Simulation summary

Q: What does DFT (PBEsol) give for InAlSb<sub>2</sub> (P-4m2, no. 115) (ε<sub>biax</sub> = -2.25% in the (001) plane, all other strains zero)?
A: The energy relative to the unstrained cell is 12.89 meV/atom and the mean in-plane stress, positive in tension is -2.765 GPa.

Task: estimate the DFT (PBEsol) result for B-α CsSnI<sub>3</sub> (+1.6% uniaxial deformation along [001], cell otherwise fixed).
Answer: energy relative to the unstrained cell 1.493 meV/atom and uniaxial stress, positive in tension 0.657 GPa

Q: What does PET-MAD-S 1.6 (machine-learned potential) give for MgZn<sub>3</sub>O<sub>4</sub> (P3m1, no. 156) (-2% uniaxial deformation along [0001])?
A: The energy relative to the unstrained cell is 1.835 meV/atom and the uniaxial stress, positive in tension is -2.392 GPa.

Task: estimate the DFT (PBEsol) result for Y<sub>3</sub>InN<sub>4</sub> (R-3m, no. 166) (-1.6% uniaxial deformation along [0001]).
Answer: energy relative to the unstrained cell 3.215 meV/atom and uniaxial stress, positive in tension -4.447 GPa

Task: estimate the rev-vdW-DF2 result for BaPbO<sub>2</sub> (Pma2, no. 28) (+2% uniaxial deformation along [100]).
Answer: energy relative to the unstrained cell 1.985 meV/atom and uniaxial stress, positive in tension 1.688 GPa

Q: What does DFT (PBEsol) give for Sr<sub>3</sub>Ge<sub>2</sub>As<sub>4</sub> (P2<sub>1</sub>/c, no. 14) ((001) biaxial strain, ε = -2%)?
A: The energy relative to the unstrained cell is 5.377 meV/atom and the mean in-plane stress, positive in tension is -1.603 GPa.

Task: estimate the DFT (PBEsol) result for PdNiSn2 (Pmc21) (+3% uniaxial strain along [010]) (remark: doubtful).
Answer: energy relative to the unstrained cell 2.761 meV/atom

Q: What does rigid-ion Morse (force field) give for Ba4SrZr5O15 (Cmmm) (+2.25% biaxial strain in the (001) plane, other dimensions held)?
A: The energy relative to the unstrained cell is 19.53 meV/atom and the mean in-plane stress, positive in tension is 8.812 GPa.

Q: What does PET-OMat-S (machine-learned potential) give for Ni<sub>2</sub>In<sub>3</sub> (P-3m1, no. 164) ((0001) biaxial strain, ε = -2%)?
A: The energy relative to the unstrained cell is 8.205 meV/atom and the mean in-plane stress, positive in tension is -3.690 GPa.

Task: estimate the PET-OMat-S (machine-learned potential) result for GaAl5P2Sb4 (Cm) (+4.5% uniaxial strain along [010]).
Answer: energy relative to the unstrained cell 12.98 meV/atom and uniaxial stress, positive in tension 3.378 GPa

Q: What does PET-OMat-S+D3(BJ) (machine-learned potential) give for Mo<sub>2</sub>S<sub>3</sub>Se (Pmm2, no. 25) ((010) biaxial strain, ε = +3.6%)?
A: The energy relative to the unstrained cell is 34.30 meV/atom and the mean in-plane stress, positive in tension is 8.135 GPa.

Q: What does EAM (force field) give for CoAl (P2<sub>1</sub>3, no. 198) (+0.5% uniaxial deformation along [001])?
A: The energy relative to the unstrained cell is -0.001 meV/atom and the uniaxial stress, positive in tension is 0.211 GPa.

Task: estimate the PET-MAD-S 1.6 (machine-learned potential) result for Li<sub>3</sub>Al<sub>2</sub> (R-3m, no. 166) (ε<sub>biax</sub> = +3% in the (0001) plane, all other strains zero).
Answer: energy relative to the unstrained cell 10.97 meV/atom and mean in-plane stress, positive in tension 3.365 GPa

Q: What does DFT (PBEsol) give for LiHS (Pmc2<sub>1</sub>, no. 26) (-3% uniaxial deformation along [010])?
A: The energy relative to the unstrained cell is 2.188 meV/atom and the uniaxial stress, positive in tension is -1.429 GPa.

Q: What does DFT (PBE) give for YInGa<sub>4</sub>N<sub>6</sub> (Cm, no. 8) ((010) biaxial strain, ε = +2.4%)?
A: The energy relative to the unstrained cell is 11.76 meV/atom and the mean in-plane stress, positive in tension is 5.949 GPa.

Q: What does PET-OMat-S (machine-learned potential) give for Sn2GePb5 (P3m1) (+1.5% uniaxial strain along [0001])?
A: The energy relative to the unstrained cell is 1.190 meV/atom and the uniaxial stress, positive in tension is 0.640 GPa.

Q: What does SevenNet-0+D3(BJ) (machine-learned potential) give for GaAlPSb (I2<sub>1</sub>2<sub>1</sub>2<sub>1</sub>, no. 24) (applied [100]–[001] shear of +5.4%)?
A: The energy relative to the unstrained cell is 5.520 meV/atom and the shear stress is 1.350 GPa.

Q: What does PET-MAD-S 1.6 (machine-learned potential) give for 21R-SiC ((0001) biaxial strain, ε = +1%)?
A: The energy relative to the unstrained cell is 3.518 meV/atom and the mean in-plane stress, positive in tension is 5.323 GPa.

Task: estimate the DFT (PBE) result for YSc<sub>4</sub>Al<sub>2</sub>N<sub>7</sub> (I4mm, no. 107) ((100) biaxial strain, ε = -0.8%).
Answer: energy relative to the unstrained cell 1.991 meV/atom and mean in-plane stress, positive in tension -3.383 GPa

Task: estimate the GFN1-xTB (tight binding) result for zinc-blende SiGe (F-43m) (+1.6% biaxial strain in the (110) plane).
Answer: energy relative to the unstrained cell 5.368 meV/atom and mean in-plane stress, positive in tension 2.269 GPa

Q: What does DFT (PBEsol) give for rutile TiO<sub>2</sub> (P4<sub>2</sub>/mnm, no. 136) ((100) biaxial strain, ε = +1.2%)?
A: The energy relative to the unstrained cell is 2.917 meV/atom and the mean in-plane stress, positive in tension is 3.901 GPa.

Q: What does PET-OMAD-S+D3(BJ) (machine-learned potential) give for InGaZnO<sub>4</sub> (R3m, no. 160) ((0001) biaxial strain, ε = -1.5%)?
A: The energy relative to the unstrained cell is 4.614 meV/atom and the mean in-plane stress, positive in tension is -4.421 GPa.

Q: What does PET-OMat-S (machine-learned potential) give for Ru<sub>5</sub>Si<sub>3</sub> (Pbam, no. 55) (-2.4% uniaxial deformation along [001])?
A: The energy relative to the unstrained cell is 6.573 meV/atom and the uniaxial stress, positive in tension is -6.598 GPa.

Task: estimate the optB88-vdW result for β-Li<sub>2</sub>BeSiO<sub>4</sub> (+2.25% uniaxial deformation along [010], cell otherwise fixed).
Answer: energy relative to the unstrained cell 2.160 meV/atom and uniaxial stress, positive in tension 3.424 GPa

Q: What does DFT-LDA give for Ta<sub>2</sub>NbN<sub>3</sub> (Cm, no. 8) ((001) biaxial strain, ε = -2.4%)?
A: The energy relative to the unstrained cell is 31.94 meV/atom and the mean in-plane stress, positive in tension is -21.24 GPa.

Task: estimate the GFN1-xTB (tight binding) result for In4AlP3As2 (R3m) (-1.6% biaxial strain in the (0001) plane).
Answer: energy relative to the unstrained cell 4.644 meV/atom and mean in-plane stress, positive in tension -1.846 GPa

Q: What does DFT (PBEsol) give for Sn6SSe3Te2 (C2/m) (+1.2% biaxial strain in the (001) plane)?
A: The energy relative to the unstrained cell is 2.006 meV/atom and the mean in-plane stress, positive in tension is 0.981 GPa.

Q: What does rev-vdW-DF2 give for orthorhombic SnSe (Pnma, no. 62) (applied [001]–[100] shear of +3.6%)?
A: The energy relative to the unstrained cell is 1.540 meV/atom and the shear stress is 0.496 GPa.

Q: What does Stillinger-Weber (force field) give for a freestanding sheet of WMoSe<sub>4</sub> (under an in-plane biaxial strain of +2%)?
A: The energy relative to the unstrained cell is 11.18 meV/atom and the mean in-plane stress, positive in tension is 2.700 N/m.

Q: What does rigid-ion Morse (force field) give for thortveitite (Sc<sub>2</sub>Si<sub>2</sub>O<sub>7</sub>) ((001) biaxial strain, ε = +1%)?
A: The energy relative to the unstrained cell is 1.680 meV/atom and the mean in-plane stress, positive in tension is 2.248 GPa.

Task: estimate the MACE-MPA-0 (machine-learned potential) result for Sr<sub>2</sub>HfTiO<sub>6</sub> (Amm2, no. 38) (+2.4% uniaxial deformation along [100]).
Answer: energy relative to the unstrained cell 5.543 meV/atom and uniaxial stress, positive in tension 5.427 GPa

Task: estimate the PET-OMat-S (machine-learned potential) result for Ni<sub>3</sub>Sn<sub>2</sub>Sb<sub>2</sub> (C2/m, no. 12) (ε<sub>biax</sub> = +2% in the (001) plane, all other strains zero).
Answer: energy relative to the unstrained cell 9.056 meV/atom and mean in-plane stress, positive in tension 3.735 GPa